HSE06 gives CoK2O2F (space group P-3m1, No. 164) a single-crystal elastic constant C33 of 217.2 GPa, a single-crystal elastic constant C44 of 56.25 GPa, a VRH Poisson's ratio of 0.237, a speed of sound (longitudinal, polycrystalline) of 6.813 km s⁻¹, a polycrystalline transverse sound velocity of 3.998 km s⁻¹ and a θ_D from elastic constants of 567.8 K.
PBEsol gives the Ca-La-Cu compound CaLa2Cu (space group P4/mmm, No. 123) a single-crystal elastic constant C33 of 37.61 GPa, a single-crystal elastic constant C44 of 16.37 GPa, a free-carrier plasma energy averaged over all directions of 3.158 eV, an in-plane Drude plasma frequency of 3.421 eV, a c-axis Drude plasma frequency of 2.553 eV and an orientationally averaged ρλ figure of merit of 17.75 10⁻¹⁶ Ω m².
PBEsol predicts that Mg3PdAl3Ge2 (space group P-62m) has a single-crystal elastic constant C33 of 128.1 GPa, a single-crystal elastic constant C44 of 41.64 GPa, a VRH Poisson's ratio of 0.277, a speed of sound (longitudinal, polycrystalline) of 5.670 km s⁻¹, a polycrystalline transverse sound velocity of 3.147 km s⁻¹ and a θ_D from elastic constants of 402.2 K.
PBEsol gives the Y-Ir compound YIr (space group P6_3/mmc, No. 194) a single-crystal elastic constant C33 of 216.1 GPa, a single-crystal elastic constant C44 of 45.33 GPa, a VRH Poisson's ratio of 0.348, a speed of sound (longitudinal, polycrystalline) of 4.045 km s⁻¹, a polycrystalline transverse sound velocity of 1.953 km s⁻¹ and a θ_D from elastic constants of 232.2 K.
PBEsol gives the Pd-Al-Cd compound Pd9Al2Cd (space group P-3m1, No. 164) a single-crystal elastic constant C33 of 291.6 GPa, a single-crystal elastic constant C44 of 40.57 GPa, a VRH Poisson's ratio of 0.374, a speed of sound (longitudinal, polycrystalline) of 4.860 km s⁻¹, a polycrystalline transverse sound velocity of 2.181 km s⁻¹ and a θ_D from elastic constants of 299.1 K.
PBEsol gives lead germanide (PbGe2) (space group I4_1/amd, No. 141) a single-crystal elastic constant C33 of 68.80 GPa, a single-crystal elastic constant C44 of 31.18 GPa, a VRH Poisson's ratio of 0.288, a speed of sound (longitudinal, polycrystalline) of 3.393 km s⁻¹, a polycrystalline transverse sound velocity of 1.850 km s⁻¹ and a θ_D from elastic constants of 201.0 K.
PBEsol predicts that cobalt nickel tungsten phosphide (CoNiW2P4) (space group P-3m1, No. 164) has a single-crystal elastic constant C33 of 427.3 GPa, a single-crystal elastic constant C44 of 172.9 GPa, a VRH Poisson's ratio of 0.259, a speed of sound (longitudinal, polycrystalline) of 6.464 km s⁻¹, a polycrystalline transverse sound velocity of 3.686 km s⁻¹ and a θ_D from elastic constants of 518.5 K.
PBEsol gives molybdenum vanadium copper germanide (MoVCu2Ge4) (space group P4mm, No. 99) a single-crystal elastic constant C33 of 210.5 GPa, a single-crystal elastic constant C44 of 86.38 GPa, a VRH Poisson's ratio of 0.300, a speed of sound (longitudinal, polycrystalline) of 5.510 km s⁻¹, a polycrystalline transverse sound velocity of 2.942 km s⁻¹ and a θ_D from elastic constants of 406.2 K.
PBEsol gives Sc2WB6 (space group P6/mmm) a single-crystal elastic constant C33 of 423.7 GPa, a single-crystal elastic constant C44 of 256.0 GPa, a VRH Poisson's ratio of 0.136, a speed of sound (longitudinal, polycrystalline) of 9.165 km s⁻¹, a polycrystalline transverse sound velocity of 5.950 km s⁻¹ and a θ_D from elastic constants of 929.5 K.
r²SCAN gives the Ag-In compound Ag3In (space group P-6m2, No. 187) a single-crystal elastic constant C33 of 134.7 GPa, a single-crystal elastic constant C44 of 28.41 GPa, a VRH Poisson's ratio of 0.377, a speed of sound (longitudinal, polycrystalline) of 3.433 km s⁻¹, a polycrystalline transverse sound velocity of 1.527 km s⁻¹ and a θ_D from elastic constants of 192.8 K.
PBEsol predicts that tungsten titanium boride (W2TiB2) (space group P4/mbm, No. 127) has a single-crystal elastic constant C33 of 581.8 GPa, a single-crystal elastic constant C44 of 238.8 GPa, a VRH Poisson's ratio of 0.210, a speed of sound (longitudinal, polycrystalline) of 6.790 km s⁻¹, a polycrystalline transverse sound velocity of 4.112 km s⁻¹ and a θ_D from elastic constants of 606.4 K.
rVV10 predicts that GeSiC3 (space group R-3m, No. 166) has a single-crystal elastic constant C33 of 494.7 GPa, a single-crystal elastic constant C44 of 131.9 GPa, a VRH Poisson's ratio of 0.205, a Vickers hardness (empirical model) of 20.93 GPa, a speed of sound (longitudinal, polycrystalline) of 9.357 km s⁻¹ and a polycrystalline transverse sound velocity of 5.699 km s⁻¹.
PBEsol predicts that strontium lanthanum copper arsenide (SrLaCu2As2) (space group P-3m1, No. 164) has a single-crystal elastic constant C33 of 110.6 GPa, a single-crystal elastic constant C44 of 45.46 GPa, a free-carrier plasma energy averaged over all directions of 2.476 eV, an in-plane Drude plasma frequency of 2.967 eV, a c-axis Drude plasma frequency of 0.888 eV and an orientationally averaged ρλ figure of merit of 29.30 10⁻¹⁶ Ω m².
PBEsol gives Hf2SiB6 (space group P6/mmm) a single-crystal elastic constant C33 of 312.1 GPa, a single-crystal elastic constant C44 of 184.7 GPa, a VRH Poisson's ratio of 0.182, a speed of sound (longitudinal, polycrystalline) of 6.936 km s⁻¹, a polycrystalline transverse sound velocity of 4.323 km s⁻¹ and a θ_D from elastic constants of 668.8 K.
PBEsol predicts that CuAg2GeTe4 (space group I-42m, No. 121) has a single-crystal elastic constant C33 of 73.16 GPa, a single-crystal elastic constant C44 of 21.37 GPa, a VRH Poisson's ratio of 0.381, a speed of sound (longitudinal, polycrystalline) of 3.379 km s⁻¹, a polycrystalline transverse sound velocity of 1.481 km s⁻¹ and a θ_D from elastic constants of 163.1 K.
PBEsol gives the Hf-V-Mn compound Hf2V3Mn (space group R-3m, No. 166) a single-crystal elastic constant C33 of 253.5 GPa, a single-crystal elastic constant C44 of 45.07 GPa, a VRH Poisson's ratio of 0.378, a speed of sound (longitudinal, polycrystalline) of 4.814 km s⁻¹, a polycrystalline transverse sound velocity of 2.132 km s⁻¹ and a θ_D from elastic constants of 289.7 K.
PBEsol predicts that Ta3Mo2Rh (space group P4/mmm) has a single-crystal elastic constant C33 of 410.9 GPa, a single-crystal elastic constant C44 of 58.12 GPa, a free-carrier plasma energy averaged over all directions of 4.382 eV, an in-plane Drude plasma frequency of 4.692 eV, a c-axis Drude plasma frequency of 3.684 eV and an orientationally averaged ρλ figure of merit of 12.46 10⁻¹⁶ Ω m².
PBEsol gives GaBa3O4F (space group I4/mcm, No. 140) a single-crystal elastic constant C33 of 149.7 GPa, a single-crystal elastic constant C44 of 48.44 GPa, a VRH Poisson's ratio of 0.295, a speed of sound (longitudinal, polycrystalline) of 4.685 km s⁻¹, a polycrystalline transverse sound velocity of 2.526 km s⁻¹ and a θ_D from elastic constants of 329.2 K.
PBEsol gives Zn4MgS4Te (space group R3m, No. 160) a single-crystal elastic constant C33 of 119.7 GPa, a single-crystal elastic constant C44 of 22.15 GPa, a VRH Poisson's ratio of 0.318, a speed of sound (longitudinal, polycrystalline) of 4.936 km s⁻¹, a polycrystalline transverse sound velocity of 2.552 km s⁻¹ and a θ_D from elastic constants of 305.8 K.
HSE06 gives the Ta-Fe-Co compound Ta4FeCo (space group I422, No. 97) a single-crystal elastic constant C33 of 399.2 GPa, a single-crystal elastic constant C44 of 60.93 GPa, a VRH Poisson's ratio of 0.402, a speed of sound (longitudinal, polycrystalline) of 4.469 km s⁻¹, a polycrystalline transverse sound velocity of 1.812 km s⁻¹ and a θ_D from elastic constants of 246.0 K.
HSE06 gives SrIn2H2 (space group P-3m1) a single-crystal elastic constant C33 of 47.55 GPa, a single-crystal elastic constant C44 of 26.19 GPa, a VRH Poisson's ratio of 0.201, a speed of sound (longitudinal, polycrystalline) of 3.741 km s⁻¹, a polycrystalline transverse sound velocity of 2.289 km s⁻¹ and a θ_D from elastic constants of 278.4 K.
PBEsol gives Ca2K2AsP (space group P-4m2, No. 115) a single-crystal elastic constant C33 of 60.86 GPa, a single-crystal elastic constant C44 of 8.71 GPa, a VRH Poisson's ratio of 0.318, a speed of sound (longitudinal, polycrystalline) of 4.520 km s⁻¹, a polycrystalline transverse sound velocity of 2.336 km s⁻¹ and a θ_D from elastic constants of 247.9 K.
PBEsol gives mercury beryllium sulfide (HgBe4S5) (space group I-4m2, No. 119) a single-crystal elastic constant C33 of 147.1 GPa, a single-crystal elastic constant C44 of 57.77 GPa, a VRH Poisson's ratio of 0.269, a speed of sound (longitudinal, polycrystalline) of 6.096 km s⁻¹, a polycrystalline transverse sound velocity of 3.429 km s⁻¹ and a θ_D from elastic constants of 450.7 K.
HSE06 predicts that Cu2Cd2SiGe (space group P-6m2, No. 187) has a single-crystal elastic constant C33 of 91.69 GPa, a single-crystal elastic constant C44 of 10.78 GPa and a VRH Poisson's ratio of 0.365.
PBEsol predicts that ZnTaN2 (space group I41/amd) has a single-crystal elastic constant C33 of 389.4 GPa, a single-crystal elastic constant C44 of 99.36 GPa, a VRH Poisson's ratio of 0.297, a speed of sound (longitudinal, polycrystalline) of 6.264 km s⁻¹, a polycrystalline transverse sound velocity of 3.366 km s⁻¹ and a θ_D from elastic constants of 516.1 K.
PBEsol gives hafnium palladium nitride (Hf2PdN) (space group P6_3/mmc, No. 194) a single-crystal elastic constant C33 of 364.8 GPa, a single-crystal elastic constant C44 of 67.26 GPa, a VRH Poisson's ratio of 0.321, a speed of sound (longitudinal, polycrystalline) of 4.718 km s⁻¹, a polycrystalline transverse sound velocity of 2.422 km s⁻¹ and a θ_D from elastic constants of 328.4 K.
PBEsol predicts that NiPtLa2B2N2 (space group P-4m2, No. 115) has a single-crystal elastic constant C33 of 301.5 GPa, a single-crystal elastic constant C44 of 74.57 GPa, a VRH Poisson's ratio of 0.303, a speed of sound (longitudinal, polycrystalline) of 5.585 km s⁻¹, a polycrystalline transverse sound velocity of 2.968 km s⁻¹ and a θ_D from elastic constants of 415.9 K.
PBEsol predicts that silver cobalt bromide (Ag2CoBr4) (space group I-42m, No. 121) has a single-crystal elastic constant C33 of 18.03 GPa, a single-crystal elastic constant C44 of 7.73 GPa, a Γ-point frequency of the computational cell's topmost phonon branch of 243.7 cm^-1, a largest on-site spin moment of 2.327 Bohr magnetons, a VRH Poisson's ratio of 0.349 and a speed of sound (longitudinal, polycrystalline) of 2.000 km s⁻¹.
PBEsol predicts that calcium carbodiimide (space group P6_3/mmc, No. 194) has a single-crystal elastic constant C33 of 211.9 GPa, a single-crystal elastic constant C44 of 5.80 GPa and a VRH Poisson's ratio of 0.383.
PBEsol gives WVRu6 (space group P-6m2) a single-crystal elastic constant C33 of 581.8 GPa, a single-crystal elastic constant C44 of 157.9 GPa, a VRH Poisson's ratio of 0.291, a speed of sound (longitudinal, polycrystalline) of 6.433 km s⁻¹, a polycrystalline transverse sound velocity of 3.495 km s⁻¹ and a θ_D from elastic constants of 486.4 K.
PBEsol gives the La-Pt-Al compound LaPt2Al2 (space group P4/mmm, No. 123) a single-crystal elastic constant C33 of 268.1 GPa, a single-crystal elastic constant C44 of 48.88 GPa, a free-carrier plasma energy averaged over all directions of 5.759 eV, an in-plane Drude plasma frequency of 6.565 eV, a c-axis Drude plasma frequency of 3.650 eV and an orientationally averaged ρλ figure of merit of 9.705 10⁻¹⁶ Ω m².
HSE06 gives La2Rh3Pt (space group R-3m) a single-crystal elastic constant C33 of 245.8 GPa, a single-crystal elastic constant C44 of 44.97 GPa, a VRH Poisson's ratio of 0.346, a speed of sound (longitudinal, polycrystalline) of 4.372 km s⁻¹, a polycrystalline transverse sound velocity of 2.121 km s⁻¹ and a θ_D from elastic constants of 267.1 K.